Relaxed structures from a DFT study of Ir(CH3NC(CH3)NCH2)(CO)2 adsorbed on Ir(111) precovered with 23.6 B per nm²

They can include metastable forms and reference structures, such as a clean host or a free molecule. Learned potentials proposed many of the starting structures, and made any amorphous part.

A slab (B38C6H8Ir151N2O2), relaxed in rev-vdW-DF2 with the first 100 atoms held:
207
Lattice="13.643 0 0 -6.8215 11.8152 0 0 0 30" pbc="T T F"
Ir 1.364 0.788 6
Ir 4.093 0.788 6
Ir 6.821 0.788 6
Ir 9.55 0.788 6
Ir 12.279 0.788 6
Ir 0 3.151 6
Ir 2.729 3.151 6
Ir 5.457 3.151 6
Ir 8.186 3.151 6
Ir 10.914 3.151 6
Ir -1.364 5.514 6
Ir 1.364 5.514 6
Ir 4.093 5.514 6
Ir 6.822 5.514 6
Ir 9.55 5.514 6
Ir -2.729 7.877 6
Ir 0 7.877 6
Ir 2.729 7.877 6
Ir 5.457 7.877 6
Ir 8.186 7.877 6
Ir -4.093 10.24 6
Ir -1.364 10.24 6
Ir 1.364 10.24 6
Ir 4.093 10.24 6
Ir 6.822 10.24 6
Ir 0 0 8.228
Ir 2.729 0 8.228
Ir 5.457 0 8.228
Ir 8.186 0 8.228
Ir 10.914 0 8.228
Ir -1.364 2.363 8.228
Ir 1.364 2.363 8.228
Ir 4.093 2.363 8.228
Ir 6.822 2.363 8.228
Ir 9.55 2.363 8.228
Ir -2.729 4.726 8.228
Ir 0 4.726 8.228
Ir 2.729 4.726 8.228
Ir 5.457 4.726 8.228
Ir 8.186 4.726 8.228
Ir -4.093 7.089 8.228
Ir -1.364 7.089 8.228
Ir 1.364 7.089 8.228
Ir 4.093 7.089 8.228
Ir 6.821 7.089 8.228
Ir -5.457 9.452 8.228
Ir -2.729 9.452 8.228
Ir 0 9.452 8.228
Ir 2.729 9.452 8.228
Ir 5.457 9.452 8.228
Ir 0 1.575 10.456
Ir 2.729 1.575 10.456
Ir 5.457 1.575 10.456
Ir 8.186 1.575 10.456
Ir 10.914 1.575 10.456
Ir -1.364 3.938 10.456
Ir 1.364 3.938 10.456
Ir 4.093 3.938 10.456
Ir 6.822 3.938 10.456
Ir 9.55 3.938 10.456
Ir -2.729 6.301 10.456
Ir 0 6.301 10.456
Ir 2.729 6.301 10.456
Ir 5.457 6.301 10.456
Ir 8.186 6.301 10.456
Ir -4.093 8.665 10.456
Ir -1.364 8.665 10.456
Ir 1.364 8.665 10.456
Ir 4.093 8.665 10.456
Ir 6.821 8.665 10.456
Ir -5.457 11.027 10.456
Ir -2.729 11.027 10.456
Ir 0 11.027 10.456
Ir 2.729 11.027 10.456
Ir 5.457 11.027 10.456
Ir 1.364 0.788 12.684
Ir 4.093 0.788 12.684
Ir 6.821 0.788 12.684
Ir 9.55 0.788 12.684
Ir 12.279 0.788 12.684
Ir 0 3.151 12.684
Ir 2.729 3.151 12.684
Ir 5.457 3.151 12.684
Ir 8.186 3.151 12.684
Ir 10.914 3.151 12.684
Ir -1.364 5.514 12.684
Ir 1.364 5.514 12.684
Ir 4.093 5.514 12.684
Ir 6.822 5.514 12.684
Ir 9.55 5.514 12.684
Ir -2.729 7.877 12.684
Ir 0 7.877 12.684
Ir 2.729 7.877 12.684
Ir 5.457 7.877 12.684
Ir 8.186 7.877 12.684
Ir -4.093 10.24 12.684
Ir -1.364 10.24 12.684
Ir 1.364 10.24 12.684
Ir 4.093 10.24 12.684
Ir 6.822 10.24 12.684
Ir 0.019 0.002 14.943
Ir 5.476 0.003 14.909
Ir 8.181 0.004 14.89
Ir 10.919 0.017 14.871
Ir -1.353 2.364 14.904
Ir 1.365 2.36 14.916
Ir 4.093 2.362 14.902
Ir 6.828 2.357 14.89
Ir 9.544 2.354 14.896
Ir -2.71 4.722 14.88
Ir -0.006 4.727 14.888
Ir 2.732 4.725 14.911
Ir 5.45 4.731 14.879
Ir 8.174 4.734 14.882
Ir -4.082 7.086 14.94
Ir -1.349 7.083 14.873
Ir 1.364 7.099 14.939
Ir 4.084 7.089 14.877
Ir 6.824 7.075 14.873
Ir -5.456 9.45 14.888
Ir -2.721 9.46 14.901
Ir 0.014 9.458 14.927
Ir 2.713 9.451 14.89
Ir 5.45 9.457 14.877
Ir -4.099 11.808 14.942
Ir 9.551 3.959 17.024
Ir 5.472 1.611 17.141
Ir 10.915 1.58 17.086
Ir 1.348 3.913 17.123
Ir 5.447 6.365 17.109
Ir -1.362 8.675 17.084
Ir 4.079 8.675 17.127
Ir 6.826 8.67 17.065
Ir 5.409 10.977 17.135
Ir 2.753 11.062 17.053
Ir 2.704 1.552 17.206
Ir 6.811 3.951 17.222
Ir -2.785 6.33 17.185
Ir 2.692 6.3 17.192
Ir -4.103 8.597 17.245
Ir -1.418 3.912 17.327
Ir 4.031 3.956 17.274
Ir 8.192 6.239 17.259
Ir 0.022 6.351 17.295
Ir -2.733 11.013 17.265
Ir 0.021 1.497 17.373
Ir 8.23 1.679 17.368
Ir -5.442 10.979 17.445
Ir 0.06 11.021 17.405
Ir 1.405 8.679 17.517
B 5.41 4.81 18.539
B 5.472 0.045 18.615
B 1.573 11.801 18.611
B 6.683 2.409 18.716
B 10.584 4.697 18.658
B -1.517 7.298 18.738
B 6.621 11.646 18.695
B 12.183 2.243 18.759
B 3.828 2.323 18.85
B 0.037 3.131 18.808
B -1.548 5.627 18.846
B 3.932 7.223 18.796
B 7.974 8.061 18.813
B -0.108 9.416 18.776
B 2.644 3.441 18.894
B 7.695 4.934 18.944
B -2.96 9.522 18.932
B 1.399 5.886 19.028
B 7.195 9.624 18.982
B 3.749 0.582 19.092
B -0.096 4.935 19.068
B 7.156 6.643 19.134
B 2.167 7.328 19.094
B 3.105 8.762 19.06
B -4.725 9.541 19.053
B -3.967 11.05 19.121
B 3.198 11.593 19.156
B 10.953 1.288 19.327
B 5.301 6.461 19.28
B 4.917 11.615 19.346
B 9.272 1.315 19.424
B 5.182 1.492 19.448
B 1.288 4.152 19.429
B -1.517 8.809 19.392
B 4.073 10.096 19.428
B 5.799 10.28 19.5
B 8.225 2.557 19.614
B 6.296 5.357 19.931
N 8.519 4.056 20.015
C 9.951 4.52 20.105
H 9.951 5.49 20.628
H 10.53 3.795 20.698
Ir 6.463 2.318 21.034
N 6.498 4.612 21.216
C 7.782 3.998 21.358
C 7.256 0.708 21.534
O 0.854 11.517 21.915
H 4.756 5.303 22.148
C 5.094 2.147 22.357
C 5.814 5.162 22.404
H 9.441 3.504 22.619
C 8.596 4.202 22.602
H 8.99 5.231 22.672
H 6.252 6.141 22.654
O 4.258 2.022 23.143
H 5.897 4.488 23.264
H 7.987 4 23.49

A slab (B38C6H8Ir151N2O2), relaxed in rev-vdW-DF2 with the first 100 atoms held:
207
Lattice="13.643 0 0 -6.8215 11.8152 0 0 0 30" pbc="T T F"
Ir 1.364 0.788 6
Ir 4.093 0.788 6
Ir 6.821 0.788 6
Ir 9.55 0.788 6
Ir 12.279 0.788 6
Ir 0 3.151 6
Ir 2.729 3.151 6
Ir 5.457 3.151 6
Ir 8.186 3.151 6
Ir 10.914 3.151 6
Ir -1.364 5.514 6
Ir 1.364 5.514 6
Ir 4.093 5.514 6
Ir 6.822 5.514 6
Ir 9.55 5.514 6
Ir -2.729 7.877 6
Ir 0 7.877 6
Ir 2.729 7.877 6
Ir 5.457 7.877 6
Ir 8.186 7.877 6
Ir -4.093 10.24 6
Ir -1.364 10.24 6
Ir 1.364 10.24 6
Ir 4.093 10.24 6
Ir 6.822 10.24 6
Ir 0 0 8.228
Ir 2.729 0 8.228
Ir 5.457 0 8.228
Ir 8.186 0 8.228
Ir 10.914 0 8.228
Ir -1.364 2.363 8.228
Ir 1.364 2.363 8.228
Ir 4.093 2.363 8.228
Ir 6.822 2.363 8.228
Ir 9.55 2.363 8.228
Ir -2.729 4.726 8.228
Ir 0 4.726 8.228
Ir 2.729 4.726 8.228
Ir 5.457 4.726 8.228
Ir 8.186 4.726 8.228
Ir -4.093 7.089 8.228
Ir -1.364 7.089 8.228
Ir 1.364 7.089 8.228
Ir 4.093 7.089 8.228
Ir 6.821 7.089 8.228
Ir -5.457 9.452 8.228
Ir -2.729 9.452 8.228
Ir 0 9.452 8.228
Ir 2.729 9.452 8.228
Ir 5.457 9.452 8.228
Ir 0 1.575 10.456
Ir 2.729 1.575 10.456
Ir 5.457 1.575 10.456
Ir 8.186 1.575 10.456
Ir 10.914 1.575 10.456
Ir -1.364 3.938 10.456
Ir 1.364 3.938 10.456
Ir 4.093 3.938 10.456
Ir 6.822 3.938 10.456
Ir 9.55 3.938 10.456
Ir -2.729 6.301 10.456
Ir 0 6.301 10.456
Ir 2.729 6.301 10.456
Ir 5.457 6.301 10.456
Ir 8.186 6.301 10.456
Ir -4.093 8.665 10.456
Ir -1.364 8.665 10.456
Ir 1.364 8.665 10.456
Ir 4.093 8.665 10.456
Ir 6.821 8.665 10.456
Ir -5.457 11.027 10.456
Ir -2.729 11.027 10.456
Ir 0 11.027 10.456
Ir 2.729 11.027 10.456
Ir 5.457 11.027 10.456
Ir 1.364 0.788 12.684
Ir 4.093 0.788 12.684
Ir 6.821 0.788 12.684
Ir 9.55 0.788 12.684
Ir 12.279 0.788 12.684
Ir 0 3.151 12.684
Ir 2.729 3.151 12.684
Ir 5.457 3.151 12.684
Ir 8.186 3.151 12.684
Ir 10.914 3.151 12.684
Ir -1.364 5.514 12.684
Ir 1.364 5.514 12.684
Ir 4.093 5.514 12.684
Ir 6.822 5.514 12.684
Ir 9.55 5.514 12.684
Ir -2.729 7.877 12.684
Ir 0 7.877 12.684
Ir 2.729 7.877 12.684
Ir 5.457 7.877 12.684
Ir 8.186 7.877 12.684
Ir -4.093 10.24 12.684
Ir -1.364 10.24 12.684
Ir 1.364 10.24 12.684
Ir 4.093 10.24 12.684
Ir 6.822 10.24 12.684
Ir 0.016 0.002 14.92
Ir 2.728 0.001 14.917
Ir 5.479 0.006 14.914
Ir 8.181 0.009 14.892
Ir 10.917 0.017 14.863
Ir -1.364 2.363 14.907
Ir 1.365 2.358 14.907
Ir 4.102 2.36 14.901
Ir 6.828 2.377 14.939
Ir 9.536 2.368 14.93
Ir -2.713 4.726 14.881
Ir -0.009 4.725 14.888
Ir 2.722 4.725 14.898
Ir 5.455 4.732 14.875
Ir 8.175 4.738 14.898
Ir -1.35 7.077 14.877
Ir 1.359 7.099 14.931
Ir 4.068 7.098 14.856
Ir 6.827 7.085 14.864
Ir 9.557 7.072 14.949
Ir 2.716 9.447 14.885
Ir -5.451 9.458 14.877
Ir -2.714 9.466 14.891
Ir 0.019 9.459 14.928
Ir 5.46 9.451 14.882
Ir 5.407 6.369 17.026
Ir 2.763 11.039 17.033
Ir 10.923 1.555 17.114
Ir 1.315 3.899 17.116
Ir 9.515 3.964 17.102
Ir -1.354 8.68 17.08
Ir 6.815 8.653 17.085
Ir 5.435 10.966 17.104
Ir 2.709 1.539 17.181
Ir 5.476 1.61 17.176
Ir 3.963 3.931 17.2
Ir -2.761 6.314 17.203
Ir 2.671 6.291 17.175
Ir -4.043 8.645 17.178
Ir 4.064 8.677 17.172
Ir 0.03 1.478 17.342
Ir -1.421 3.878 17.317
Ir 0.012 6.348 17.303
Ir -5.436 10.998 17.345
Ir -2.737 11.015 17.263
Ir 8.238 1.647 17.41
Ir 6.744 3.992 17.401
Ir 8.202 6.305 17.389
Ir 0.067 11.014 17.414
Ir 1.392 8.665 17.545
B 5.133 4.887 18.481
B 5.467 0.019 18.625
B 6.675 11.583 18.632
B 1.614 11.737 18.622
B 8.256 4.609 18.718
B 10.703 4.604 18.701
B -1.532 7.316 18.741
B 8.247 7.967 18.689
B 12.219 2.175 18.77
B 6.731 2.337 18.759
B 0.037 3.092 18.812
B 3.903 7.159 18.803
B -0.142 9.419 18.788
B 3.806 2.26 18.864
B 2.659 3.402 18.892
B -1.507 5.648 18.853
B -3.03 9.542 18.948
B 1.392 5.834 19.021
B 6.831 7.086 18.97
B -4.89 9.576 18.952
B 3.732 0.516 19.1
B -0.094 4.884 19.063
B 2.147 7.273 19.101
B 3.07 8.694 19.092
B -4.061 11.028 19.099
B 3.28 11.473 19.117
B 5.319 6.425 19.222
B 11.058 1.136 19.347
B 5.037 11.425 19.326
B 1.297 4.113 19.419
B -1.571 8.832 19.387
B 7.05 8.846 19.355
B 4.115 9.97 19.363
B 5.878 10.007 19.401
B 9.361 1.156 19.479
B 5.163 1.454 19.475
B 6.474 5.152 19.468
B 8.325 2.402 19.658
N 8.726 3.91 20.033
C 10.171 4.315 20.18
H 10.742 3.523 20.69
H 10.201 5.232 20.787
N 6.598 4.553 20.865
Ir 6.515 2.314 21.009
C 7.855 3.998 21.257
C 7.191 0.661 21.555
H 4.771 5.333 21.564
C 5.815 5.282 21.895
O 0.731 11.45 21.936
H 6.206 6.305 22
C 5.154 2.288 22.364
C 8.519 4.404 22.541
H 8.835 5.463 22.527
H 9.406 3.78 22.71
H 5.87 4.762 22.856
O 4.326 2.233 23.165
H 7.847 4.251 23.391

A slab (B38Ir150), relaxed in rev-vdW-DF2 with the first 100 atoms held:
188
Lattice="13.643 0 0 -6.8215 11.8152 0 0 0 30" pbc="T T F"
Ir 1.364 0.788 6
Ir 4.093 0.788 6
Ir 6.821 0.788 6
Ir 9.55 0.788 6
Ir 12.279 0.788 6
Ir 0 3.151 6
Ir 2.729 3.151 6
Ir 5.457 3.151 6
Ir 8.186 3.151 6
Ir 10.914 3.151 6
Ir -1.364 5.514 6
Ir 1.364 5.514 6
Ir 4.093 5.514 6
Ir 6.822 5.514 6
Ir 9.55 5.514 6
Ir -2.729 7.877 6
Ir 0 7.877 6
Ir 2.729 7.877 6
Ir 5.457 7.877 6
Ir 8.186 7.877 6
Ir -4.093 10.24 6
Ir -1.364 10.24 6
Ir 1.364 10.24 6
Ir 4.093 10.24 6
Ir 6.822 10.24 6
Ir 0 0 8.228
Ir 2.729 0 8.228
Ir 5.457 0 8.228
Ir 8.186 0 8.228
Ir 10.914 0 8.228
Ir -1.364 2.363 8.228
Ir 1.364 2.363 8.228
Ir 4.093 2.363 8.228
Ir 6.822 2.363 8.228
Ir 9.55 2.363 8.228
Ir -2.729 4.726 8.228
Ir 0 4.726 8.228
Ir 2.729 4.726 8.228
Ir 5.457 4.726 8.228
Ir 8.186 4.726 8.228
Ir -4.093 7.089 8.228
Ir -1.364 7.089 8.228
Ir 1.364 7.089 8.228
Ir 4.093 7.089 8.228
Ir 6.821 7.089 8.228
Ir -5.457 9.452 8.228
Ir -2.729 9.452 8.228
Ir 0 9.452 8.228
Ir 2.729 9.452 8.228
Ir 5.457 9.452 8.228
Ir 0 1.575 10.456
Ir 2.729 1.575 10.456
Ir 5.457 1.575 10.456
Ir 8.186 1.575 10.456
Ir 10.914 1.575 10.456
Ir -1.364 3.938 10.456
Ir 1.364 3.938 10.456
Ir 4.093 3.938 10.456
Ir 6.822 3.938 10.456
Ir 9.55 3.938 10.456
Ir -2.729 6.301 10.456
Ir 0 6.301 10.456
Ir 2.729 6.301 10.456
Ir 5.457 6.301 10.456
Ir 8.186 6.301 10.456
Ir -4.093 8.665 10.456
Ir -1.364 8.665 10.456
Ir 1.364 8.665 10.456
Ir 4.093 8.665 10.456
Ir 6.821 8.665 10.456
Ir -5.457 11.027 10.456
Ir -2.729 11.027 10.456
Ir 0 11.027 10.456
Ir 2.729 11.027 10.456
Ir 5.457 11.027 10.456
Ir 1.364 0.788 12.684
Ir 4.093 0.788 12.684
Ir 6.821 0.788 12.684
Ir 9.55 0.788 12.684
Ir 12.279 0.788 12.684
Ir 0 3.151 12.684
Ir 2.729 3.151 12.684
Ir 5.457 3.151 12.684
Ir 8.186 3.151 12.684
Ir 10.914 3.151 12.684
Ir -1.364 5.514 12.684
Ir 1.364 5.514 12.684
Ir 4.093 5.514 12.684
Ir 6.822 5.514 12.684
Ir 9.55 5.514 12.684
Ir -2.729 7.877 12.684
Ir 0 7.877 12.684
Ir 2.729 7.877 12.684
Ir 5.457 7.877 12.684
Ir 8.186 7.877 12.684
Ir -4.093 10.24 12.684
Ir -1.364 10.24 12.684
Ir 1.364 10.24 12.684
Ir 4.093 10.24 12.684
Ir 6.822 10.24 12.684
Ir 0.019 0.005 14.94
Ir 10.923 0.016 14.875
Ir 1.357 2.359 14.92
Ir 4.073 2.36 14.877
Ir 6.826 2.364 14.876
Ir 9.539 2.372 14.923
Ir 12.273 2.365 14.905
Ir -0.016 4.724 14.885
Ir 2.722 4.723 14.893
Ir 5.434 4.727 14.857
Ir 8.187 4.721 14.926
Ir 10.916 4.717 14.936
Ir -1.345 7.079 14.875
Ir 1.366 7.099 14.935
Ir 4.078 7.096 14.857
Ir 6.837 7.086 14.858
Ir 2.72 9.449 14.896
Ir -5.449 9.454 14.895
Ir -2.713 9.456 14.903
Ir 0.017 9.457 14.924
Ir 5.464 9.462 14.884
Ir -1.35 11.81 14.879
Ir 1.362 11.806 14.885
Ir -4.081 7.079 14.955
Ir -4.101 11.809 14.952
Ir 5.47 1.606 17.026
Ir 5.416 6.368 17.019
Ir 10.911 1.581 17.086
Ir 1.327 3.917 17.109
Ir 8.173 6.293 17.134
Ir -1.347 8.647 17.092
Ir 4.107 8.676 17.14
Ir 6.832 8.664 17.148
Ir 2.767 11.046 17.058
Ir 5.428 10.988 17.127
Ir 2.72 1.575 17.235
Ir 6.732 3.974 17.202
Ir -2.761 6.309 17.192
Ir 0.039 6.335 17.236
Ir 2.705 6.293 17.186
Ir -2.676 11.029 17.25
Ir 8.184 1.599 17.251
Ir 3.999 3.94 17.26
Ir -1.447 3.958 17.321
Ir -4.065 8.617 17.257
Ir 0.014 1.525 17.371
Ir 9.415 3.935 17.444
Ir -5.396 11.025 17.425
Ir 0.075 10.99 17.387
Ir 1.45 8.654 17.52
B 5.272 4.861 18.516
B 5.559 0.123 18.583
B 1.562 11.784 18.613
B 12.142 2.275 18.736
B 10.649 4.762 18.739
B -1.412 7.194 18.728
B 6.645 11.667 18.691
B 6.737 2.463 18.757
B -0.023 3.201 18.788
B 4.067 7.142 18.765
B -0.048 9.376 18.771
B 3.861 2.432 18.907
B 2.56 3.425 18.908
B 7.06 7.028 18.92
B 8.12 8.231 18.857
B -2.873 9.534 18.904
B 1.362 5.911 19.009
B 7.275 9.769 18.982
B 3.915 0.684 19.123
B 7.857 4.075 19.099
B -0.21 5.057 19.056
B 6.846 5.339 19.138
B 2.266 7.28 19.104
B 3.207 8.703 19.093
B -4.636 9.68 19.052
B -3.815 11.143 19.105
B 3.22 11.562 19.15
B 8.462 2.579 19.224
B 10.96 1.264 19.327
B 5.34 1.65 19.29
B -1.787 5.637 19.304
B 5.498 6.375 19.277
B 4.943 11.615 19.339
B 1.202 4.2 19.402
B -1.459 8.762 19.366
B 4.128 10.075 19.438
B 9.277 1.224 19.488
B 5.85 10.314 19.527
